Simulation summary

r²SCAN predicts that C segregated to the coincidence interface between Ir(111) and TiN(001) (1 solute per 1.02 nm², 16:11 surface unit cell match, twist angle 4.3°, TiN strain 3.6% and 0.3%) (remark: not checked against measurements; an idealized interface, with no sites tried inside the TiN) has an interstitial-solute segregation energy to the TiN fracture surface from bulk iridium (negative for favorable segregation) of -0.47 eV.

r²SCAN predicts that B solute at the fcc Ir Σ5 (001) twist grain boundary (one impurity atom per 0.74 nm²) (remark: not checked against measurements) has a FS segregation energy with the solute in its most stable site on either fracture surface, interstitial site in bulk Ir as zero (negative = bound) of -2.52 eV.